{"formula": "WMoS2Se2", "sg": "C2/m", "xc": "r2SCAN+D3(BJ)", "remark": "doubtful", "effective mass of electrons [m0]": 0.70}